Calculated properties

## BaZnO2(0001) with a GeSb2Te4(0001) overlayer
r2SCAN+rVV10 results
work of separation: 0.585 J/m²
shortest distance across: 2.02 Å
interface dipole: 0.791 eV

## PdTe2(0001) on top of RbPrSe2(10-14)
r2SCAN+rVV10 with HSE06 band edges results
remark: this method failed a lab check: a barrier's change between two metals on one substrate; 4f levels left out
electron barrier: 1.64 eV
hole barrier: 0.878 eV

## GaN/In0.125Al0.4375Ga0.4375N on GaN(0001)
HSE06 with spin–orbit coupling results
remark: this method failed a lab check: barrier for holes
hole barrier from the first layer into the second: 0.212 eV

## P42/mnm MnO2(100) on I4/mmm SnF4(001)
r2SCAN+rVV10 results
work of separation: 0.739 J/m²
shortest distance across: 1.86 Å
interface dipole: -2.10 eV

## LaGaO3(100) with a TaNi2(001) overlayer
r2SCAN+rVV10 results
remark: this method failed a lab check: work of separation
work of separation: 1.91 J/m²

## I4/mmm TiAl3(112) on F-43m AlSb(110)
r2SCAN+rVV10 results
shortest distance across: 2.68 Å
interface dipole: -0.110 eV

## MgTiO3(0001)/Ba3P2O8(0001) interface, fit 2
r2SCAN+rVV10 with HSE06 band edges results
valence offset (film less substrate): -0.348 eV
conduction offset (film less substrate): -2.14 eV

## Pr2O2S(0001)/CuInSe2(101) interface
r2SCAN+rVV10 with HSE06 band edges results
remark: 4f levels left out
valence offset (film less substrate): -0.883 eV
conduction offset (film less substrate): 2.25 eV

## La2GeAs (Cmcm), (111) facet
r²SCAN results
work function: 3.09 eV

## Ti3Sn/amorphous HfO2 gate stack
r²SCAN results
remark: a learned potential made the glass; this method failed a lab check: effective work function on HfO₂
effective work function: 3.60 eV

## ZnSe(110)/AgGaS2(101) interface
r2SCAN+rVV10 with HSE06 band edges results
valence offset (film less substrate): 0.230 eV
conduction offset (film less substrate): 0.300 eV

## Bi/Si(111)
r²SCAN results
interface energy: 0.483 J/m²

## scheelite HfGeO4
r2SCAN+rVV10 results
work of adhesion to Ag(111) by r2SCAN+rVV10: 0.59 J/m²
energy of the interface with Ag(111) by r2SCAN+rVV10: 2.03 J/m²
wetting ratio with Ag(111) by r2SCAN+rVV10: 0.25

## P63/mmc MoS2(0001) on P63/mmc InSe(0001)
r2SCAN+rVV10 results
work of separation: 0.262 J/m²
shortest distance across: 3.45 Å
interface dipole: -0.00189 eV

## ZnO/Mg0.1875Cd0.125Zn0.6875O on ZnO(10−10)
HSE06 with spin–orbit coupling results
electron barrier from the first layer into the second: -0.0952 eV
computed first layer's gap: 2.47 eV
computed second layer's gap: 2.53 eV

## SnTe(110)/MoO3(100) interface
r2SCAN+rVV10 with HSE06 band edges results
valence offset (film less substrate): 3.31 eV
conduction offset (film less substrate): 0.366 eV

## Cu2ZnSnS4(100) with a Na3AgO2(001) overlayer
r2SCAN+rVV10 results
shortest distance across: 2.70 Å

## Nb/BP(001)
r2SCAN with HSE06 band edges results
remark: this method failed a lab check: a barrier's change between two contacts on one III–V crystal; this method failed a lab check: a barrier's change between two nitrides or other such compounds on Si or Ge
electron barrier: 0.733 eV
hole barrier: 1.21 eV

## AlSiCN (P3m1)
r²SCAN results
strain at the best match to GaN(0001) that keeps its symmetry: 3.0 %
smallest cell that fits GaN(0001) within 2%: 105 Å²
strain at the best simple match to GaN(0001) that keeps its symmetry: 2.99 %
strain at the best simple match to GaN(0001): 3.0 %

## Fd-3m CoCr2O4(111) on P63/mmc MoSe2(0001)
r2SCAN+rVV10 with HSE06 band edges results
valence offset (film less substrate): -0.860 eV
conduction offset (film less substrate): 1.59 eV

## amorphous Mg2Y2O5 on a 4H-SiC substrate
r2SCAN with hybrid band edges results
remark: a learned potential made the glass; this method failed a lab check: barrier for electrons
electron barrier: 0.00600 eV

## ZnAl2O4(100)/Si(110) interface, fit 3
r2SCAN+rVV10 with HSE06 band edges results
valence offset (film less substrate): -3.71 eV
conduction offset (film less substrate): 1.22 eV

## AlAs1−xSbx (x = 0.8125)/AlxGa1−xSb (x = 0.125) on GaSb(001)
HSE06 with spin–orbit coupling results
electron barrier from the first layer into the second: -0.244 eV
hole barrier from the first layer into the second: -0.481 eV
computed first layer's gap: 1.44 eV
computed second layer's gap: 0.716 eV

## YH2(111) with a Mg(0001) overlayer
r2SCAN+rVV10 results
work of separation: 1.03 J/m²
shortest distance across: 2.15 Å
contact potential: 0.970 eV